First-principles data

compound; space group; system; method; remark; result
HfRhSi2; Pmn21; -; HSE12s; -; near-Fermi-level density of states (DOS, window half-width ≈ 0.2 eV) 0.298 states/eV per atom
tetragonal BaMnPF; P4/nmm; -; PBEsol+DMFT; -; "largest local d moment surviving at long times in the paramagnet 4.645 Bohr magnetons; maximum short-time (τ = 0) d-shell moment 4.686 Bohr magnetons"
rhombohedral SrTlSCl; R3m; -; DFT-LDA; -; average volume per atom 28.4 Å³ per atom
L10 CoPt; P4/mmm; -2% uniaxial strain along [001]; GGA-PBEsol; without LO-TO splitting; highest phonon wavenumber at q = 0 (without LO–TO splitting) 231 1/cm
tetragonal ordered Nb₂Te₀.₇₅S₀.₂₅; I4mm; -; HSE06+D3(BJ); -; average volume per atom 18.9 Å³ per atom
cubic ScPdAs; F-43m; -; PET-OMat-S (machine-learned potential); -; "longitudinal wave speed c_L in a polycrystal 4.822 km s⁻¹; transverse acoustic velocity v_T in polycrystalline form 2.478 km s⁻¹; Debye characteristic temperature from elastic data 308.1 K"
tetragonal MnFe₂Ni₃; P4/mmm; -; GGA-PBEsol; doubtful: the cell is unstable against strain in DFT; "elastic modulus C11 159.8 GPa; elastic modulus C12 261.5 GPa; elastic modulus C13 152.3 GPa; elastic modulus C33 266.9 GPa; elastic modulus C44 103.7 GPa"
trigonal In₄Al₂PSb₅; P3m1; -; r²SCAN+SOC; doubtful: so small a gap may close between the k-points; calculated energy gap 0.06 eV
monoclinic SrCu₂Sn₂; C2/m; +2% axial strain along [001] at fixed cross-section; HSE; -; calculated energy gap 0.00 eV
cubic ordered Mg₀.₂₅Hg₀.₇₅Se; P-43m; -; MGGAC; -; calculated energy gap 1.05 eV
YScIn2N4; C2/m; -; rev-vdW-DF2; -; average volume per atom 13.1 Å³ per atom
Ni3Al2Sn; P-3m1; -; GGA-PBEsol; -; "near-Fermi-level density of states (DOS, window half-width ≈ 0.2 eV) 0.320 states/eV per atom; G_VRH 49.47 GPa; isotropic Young's modulus in the Voigt–Reuss–Hill (VRH) scheme 134.6 GPa; elastic modulus C11 262.0 GPa; elastic modulus C12 121.3 GPa; elastic modulus C13 117.0 GPa"
AgCuGa2Te3S; Cm; -; HSE; -; effective mass of electrons 0.10 mₑ
ZnIn2ZrN4; I-4; -; r²SCAN; -; softest optical mode frequency at q = 0 (negative if unstable) 131.9 1/cm
orthorhombic Al₅PN₂Sb₂; Imm2; -; mTASK; -; near-Fermi-level density of states (DOS, window half-width ≈ 0.2 eV) 0.235 states/eV per atom
tetragonal TiRhCu₂; P4/nmm; -; MACE-MPA-0 (machine-learned potential); without LO-TO splitting; highest phonon wavenumber at q = 0 (without LO–TO splitting) 263 1/cm